First-principles data

We ran PET-MAD-S 1.6+D3(BJ) (machine-learned potential) on CdI2-type tin diselenide and found that its minimum optical phonon frequency ω_min at the Γ point (imaginary modes negative) is 116.1 cm^-1.
When AgZr2 intermetallic [No. 139] (lattice fixed to that of CuZr2) is calculated with PET-OMat-S (machine-learned potential), the minimum optical phonon frequency ω_min at the Γ point (imaginary modes negative) is 139.7 cm^-1.
When indium scandium nitride (InScN2) [No. 156] is calculated with MACE-MPA-0 (machine-learned potential), the minimum optical phonon frequency ω_min at the Γ point (imaginary modes negative) is 45.47 cm^-1.
We ran SevenNet-0+D3(BJ) (machine-learned potential) on lithium strontium indium telluride (Li3SrInTe4) [No. 215] and found that its minimum optical phonon frequency ω_min at the Γ point (imaginary modes negative) is 38.26 cm^-1.
When Ge5Si [P3m1] (+0.75% biaxial strain in the (11-20) plane) is calculated with Tersoff (force field), the minimum optical phonon frequency ω_min at the Γ point (imaginary modes negative) is 93.72 cm^-1.
When rubidium bismuth telluride (RbBiTe2) [No. 194] is calculated with DFT-PBE, the minimum optical phonon frequency ω_min at the Γ point (imaginary modes negative) is 21.88 cm^-1.
When B3 aluminum arsenide (+1.5% strain along the [111] axis, no transverse cell relaxation) is calculated with MACE-MPA-0 (machine-learned potential), the minimum optical phonon frequency ω_min at the Γ point (imaginary modes negative) is 321.4 cm^-1.
We ran vdW-DF on rhombohedral bismuth [No. 166] and found that its minimum optical phonon frequency ω_min at the Γ point (imaginary modes negative) is 90.07 cm^-1.
When potassium cerium cobalt oxide (KCeCo2O6) [No. 123] is calculated with MACE-MPA-0 (machine-learned potential), the minimum optical phonon frequency ω_min at the Γ point (imaginary modes negative) is -130.7 cm^-1.
We ran PET-MAD-S 1.6+D3(BJ) (machine-learned potential) on cubic double perovskite BYNO and found that its minimum optical phonon frequency ω_min at the Γ point (imaginary modes negative) is -88.65 cm^-1.
When B2NP [R3m] is calculated with DFT-PBEsol, the minimum optical phonon frequency ω_min at the Γ point (imaginary modes negative) is 291.9 cm^-1.
We ran PET-OMat-S (machine-learned potential) on ruthenium platinum nickel silicide (Ru6PtNiSi4) [No. 6] and found that its minimum optical phonon frequency ω_min at the Γ point (imaginary modes negative) is 93.20 cm^-1.
We ran DFT-PBEsol on Au4OS [No. 215] and found that its minimum optical phonon frequency ω_min at the Γ point (imaginary modes negative) is 33.98 cm^-1.
When AlSSeTl [No. 160] (+0.75% (0001) biaxial strain) is calculated with PET-OMat-S (machine-learned potential), the minimum optical phonon frequency ω_min at the Γ point (imaginary modes negative) is 37.44 cm^-1.
We ran SevenNet-0 (machine-learned potential) on brookite TiO2 [Pbca] and found that its minimum optical phonon frequency ω_min at the Γ point (imaginary modes negative) is 100.8 cm^-1.
We ran MACE-MPA-0 (machine-learned potential) on Ge2HfO8Zr [No. 47] and found that its minimum optical phonon frequency ω_min at the Γ point (imaginary modes negative) is 51.65 cm^-1.